Simulation summary

zb-AlN:Ga,Lu with Ga on 12.5% and Lu on 12.5% of cation sites, fully relaxed Al₃₆Ga₆Lu₆N₄₈ supercell, one special quasi-random structure; r²SCAN+rVV10 (remark: the same calculation in HSE06 missed its lab check); calculated band gap (counting any defect levels): 3.6 eV
Zn-Si co-doped wurtzite Al₀.₇₅Sc₀.₂₅N with 4.17% Zn and 4.17% Si on the cation sites, stress-free, single Al₃₂Sc₁₂Si₂Zn₂N₄₈ special quasirandom structure, collective polarization reversal through the hexagonal-BN-like intermediate; HSE06 on r²SCAN+rVV10 geometries; calculated band gap (at the transition state): 3.2 eV
P21/c monoclinic phase of HfO₂ with Sr dopants on 3.12% of cation sites and Mo co-dopants on 3.12%, fully relaxed Hf₃₀SrMoO₆₄ supercell, one special quasi-random structure; r²SCAN (remark: not checked against measurements); calculated band gap (counting any defect levels): 1.9 eV
bilayer of CdI₂-type ZnBr₂ on PtSe₂ in parallel AbC BcA stacking (sites lettered from the bottom), registry given bottom first, anions in caps, strained to a shared lattice constant a; r²SCAN+rVV10 (remark: not checked against measurements); calculated band gap: 1.6 eV
monoclinic (P21/c) HfO2 with Ca on 3.12% of the cation sites and Nb on 6.25% of the cation sites, stress-free, one quasi-random Hf29Nb2CaO64 cell; HSE06 on r²SCAN+rVV10 geometries (remark: not checked against measurements); calculated band gap (counting any defect levels): 4.6 eV
Ca:Hf₀.₇₅Zr₀.₂₅O₂ in the non-polar Pbcn phase, with Ca on 3.12% of cation sites and compensating V_O on 1.56% of O sites, fully relaxed Hf₂₃Zr₈CaO₆₃ supercell, one special quasi-random structure; r²SCAN+rVV10 (remark: not checked against measurements); calculated band gap (counting any defect levels): 4.1 eV
polar orthorhombic (Pca21) ZrO2 with Sr on 3.12% of the cation sites and Nb on 6.25% of the cation sites, stress-free, one quasi-random Zr29Nb2SrO64 cell; HSE06 on r²SCAN+rVV10 geometries (remark: not checked against measurements); calculated band gap (counting any defect levels): 4.6 eV
polar orthorhombic (Pca21) Hf0.5Zr0.5O2 with Ga on 6.25% of the cation sites and P on 6.25% of the cation sites, stress-free, one quasi-random Hf14Zr14Ga2P2O64 cell; HSE06 (remark: not checked against measurements); calculated band gap (counting any defect levels): 5.5 eV
Pbcn-phase HfO₂ with Y and W substituting 12.5% and 6.25% of the cations, respectively, fully relaxed Hf₂₆Y₄W₂O₆₄ supercell, one special quasi-random structure; r²SCAN (remark: not checked against measurements); calculated band gap (counting any defect levels): 3.2 eV
Ca-Si co-doped wurtzite GaN with 8.33% Ca and 8.33% Si on the cation sites, ε = +2% (biaxial), (0001) film, Ga₄₀Ca₄Si₄N₄₈ SQS supercell, collective wurtzite-to-wurtzite inversion via the layered-hexagonal geometry; HSE06 on r²SCAN+rVV10 geometries; calculated band gap (at the transition state): 2.7 eV
HfO₂ in the antipolar Pbca structure with a cation-site Ti doping level of 12.5%, in-plane cell vectors of the polar phase's (001) plane scaled by 0% biaxial strain, own orientation of lowest energy, one special quasi-random Hf₂₈Ti₄O₆₄ cell; HSE06 on r²SCAN+rVV10 geometries (remark: not checked against measurements); calculated band gap (counting any defect levels): 4.6 eV
an antiparallel bilayer of MgCl2 on ZrS2 in AbC BaC stacking, sites lettered from the bottom, anions in capitals, strained to a common lattice; LDA (remark: not checked against measurements); calculated band gap: 0.9 eV
polar orthorhombic (Pca21) HfO₂ with In on 6.25% of the cation sites and compensating vacancies on 1.56% of the O sites, in-plane cell vectors of the polar phase's (111) plane scaled by +2% biaxial strain, own orientation of lowest energy, one special quasi-random Hf₃₀In₂O₆₃ cell; r²SCAN+rVV10 (remark: not checked against measurements); calculated band gap (counting any defect levels): 4.0 eV
zb-ZnO:Na,B with Na on 4.17% and B on 4.17% of cation sites, fully relaxed Zn₄₄Na₂B₂O₄₈ supercell, one special quasi-random structure; HSE06 on r²SCAN+rVV10 geometries (remark: this method missed its lab check); calculated band gap (counting any defect levels): 2.2 eV
ZnO with 4.17% cation-site Mn doping in the layered-hexagonal (h-BN-type) phase, layers held planar, fully relaxed Zn₄₆Mn₂O₄₈ supercell, one special quasi-random structure; HSE06 on r²SCAN+rVV10 geometries (remark: this method missed its lab check; a structure has almost no gap, so the k-mesh may be too coarse); calculated band gap (counting any defect levels): 1.5 eV
P21/c monoclinic phase of HfO₂ with Al dopants on 12.5% of cation sites and W co-dopants on 6.25%, fully relaxed Hf₂₆Al₄W₂O₆₄ supercell, one special quasi-random structure; r²SCAN+rVV10 (remark: not checked against measurements); calculated band gap (counting any defect levels): 2.9 eV
rock salt GaN with Li on 16.7% of the cation sites and Ta on 16.7% of the cation sites, stress-free, one quasi-random Ga32Li8Ta8N48 cell; r²SCAN (remark: the same calculation in HSE06 missed its lab check); calculated band gap (counting any defect levels): 2.0 eV
bilayer of WSiGeN4 (N-Ge-N-W-N-Si-N from the bottom) on WSi2N4 in AbBcBbA CbBaBbC stacking, registry given bottom first, anions in caps, strained to a shared lattice constant a; r²SCAN+rVV10 (remark: not checked against measurements); calculated band gap: 1.5 eV
Pbcn Hf₀.₅Zr₀.₅O₂, in-plane cell vectors of the polar phase's (101) plane scaled by +2% biaxial strain, own orientation of lowest energy, one special quasi-random Hf₁₆Zr₁₆O₆₄ cell; r²SCAN+rVV10 (remark: not checked against measurements); calculated band gap: 5.3 eV
polar orthorhombic (Pca21) HfO2 with Al on 6.25% of the cation sites, Gd on 6.25% of the cation sites and compensating vacancies on 3.12% of the O sites, stress-free, one quasi-random Hf28Al2Gd2O62 cell; GGA-PBEsol (remark: not checked against measurements; the polar phase is strongly distorted; 4f levels left out); calculated band gap (counting any defect levels): 4.1 eV
AlN, layered hexagonal, buckling suppressed by constraint, cation-site dopants B (12.5%) and Gd (12.5%), fully relaxed Al₃₆B₆Gd₆N₄₈ supercell, one special quasi-random structure; LDA (remark: the same calculation in HSE06 missed its lab check; 4f levels left out); calculated band gap (counting any defect levels): 2.1 eV
Li-Nb co-doped wurtzite GaN with 16.7% Li and 16.7% Nb on the cation sites, stress-free, single Ga₃₂Li₈Nb₈N₄₈ special quasirandom structure, collective polarization reversal through the hexagonal-BN-like intermediate; HSE06 on r²SCAN+rVV10 geometries (remark: a structure has almost no gap, so the k-mesh may be too coarse); calculated band gap (at the transition state): 0.5 eV
a parallel bilayer of Bi2Se3 in AbCaB CaBcA stacking, sites lettered from the bottom, anions in capitals; rev-vdW-DF2 (remark: not checked against measurements); calculated band gap: 0.5 eV
polar orthorhombic (Pca21) ZrO₂ with Zn on 6.25% of the cation sites and W on 6.25% of the cation sites, zero external stress, single Zr₂₈Zn₂W₂O₆₄ SQS cell, concerted ferroelectric switching by O migration across the cation layers via Pbcm; HSE06 on r²SCAN+rVV10 geometries; calculated band gap (at the transition state): 3.9 eV
vacancy-compensated Pr-doped HfO₂ in the antipolar Pbca structure, 12.5% Pr on cation sites, 3.12% V_O on O sites, fully relaxed Hf₂₈Pr₄O₆₂ supercell, one special quasi-random structure; HSE06 on r²SCAN+rVV10 geometries (remark: not checked against measurements; 4f levels left out); calculated band gap (counting any defect levels): 5.6 eV
nonpolar orthorhombic Pbcn HfO₂ co-doped with 6.25% Al on the cation sublattice and 3.12% H on the anion sublattice, fully relaxed Hf₃₀Al₂O₆₂H₂ supercell, one special quasi-random structure; r²SCAN (remark: not checked against measurements); calculated band gap (counting any defect levels): 5.2 eV
P21/c monoclinic phase of ZrO₂ with Ca dopants on 3.12% of cation sites and W co-dopants on 3.12%, fully relaxed Zr₃₀CaWO₆₄ supercell, one special quasi-random structure; HSE06 (remark: not checked against measurements); calculated band gap (counting any defect levels): 3.9 eV
Ba/W co-doped tetragonal ZrO₂ (P42/nmc) with 3.12% Ba and 3.12% W on the cation sites, fully relaxed Zr₃₀BaWO₆₄ supercell, one special quasi-random structure; r²SCAN+rVV10 (remark: not checked against measurements); calculated band gap (counting any defect levels): 3.2 eV
layered hexagonal (held flat) AlN with Be on 12.5% of the cation sites and Ge on 12.5% of the cation sites, stress-free, one quasi-random Al36Be6Ge6N48 cell; GGA-PBEsol (remark: the same calculation in HSE06 missed its lab check); calculated band gap (counting any defect levels): 1.8 eV
polar orthorhombic (Pca21) ZrO2 with Ca on 6.25% of the cation sites and compensating vacancies on 3.12% of the O sites, (111) film at 0% biaxial strain, one quasi-random Zr30Ca2O62 cell; r²SCAN (remark: not checked against measurements; the polar phase is strongly distorted); calculated band gap (counting any defect levels): 4.2 eV
bilayer of GaSe-type GaInS2 (S-In-Ga-S from the bottom) on HfSe2 in AbC BccB stacking, registry given bottom first, anions in caps, strained to a shared lattice constant a; HSE06 on r²SCAN+rVV10 geometries (remark: not checked against measurements); calculated band gap: 1.2 eV
perovskite BaTiO3 with 1 Zn for Ti and 2 La for Ba in 8 formula units, lowest arrangement found, stress-free, space group Cm; HSE06 on r²SCAN+rVV10 geometries (remark: not checked against measurements); calculated band gap: 3.5 eV